an O vacancy near the interface of amorphous Al2O3 on amorphous SiO2, 4.7 Å into the amorphous SiO2 from interface 1, at a site bonded to 2 Si; HSE06 (remark: one site in one model; a metastable level; the carrier is trapped on other atoms nearby; its rebonding leaves an atom further out short of a bond; this method missed its lab check; includes rebonding); E_relax after vertical transition (0 → +1) 1.57 eV; mass-weighted distortion ΔQ (+1/0) 20.3 amu^½ Å